Crystal; Symmetry; System; Functional; Remark; Surface energy γ [J/m2]
WPd₃Cu₂ (110) surface; P4/mmm, No. 123; 7.8 Å thick; GAM; doubtful: it includes the strain energy of another functional's geometry; 1.76
Y6C2NTe3; C2/m; (010) surface, 16.9 Å film; LDA; doubtful: it includes the strain energy of another functional's geometry; 1.44
InGaBSb₃ (100) surface; Imm2, No. 44; 8.3 Å thick; HSE06; doubtful: it includes the strain energy of another functional's geometry; 0.45
Co₈Cu (001) surface; I4/mmm, No. 139; 3.5 Å thick; HSE06; doubtful: it includes the strain energy of another functional's geometry; 1.67